Calculated properties

With r²SCAN+rVV10 with HSE06 band edges, we obtain for rhombohedral Ge4As2Te7(0001) on top of rhombohedral ScCl3(0001) a VBM of the film relative to the substrate of 4.36 eV and a CBM of the film relative to the substrate of -0.629 eV.